First-principles data

We ran GGA-PBE on L12 Pd3Pt (space group No. 221) (remark: doubtful: it includes the strain energy of another functional's geometry) and found that its ΔH_mix from the Fm-3m end members Pd and Pt is -15.86 meV per atom.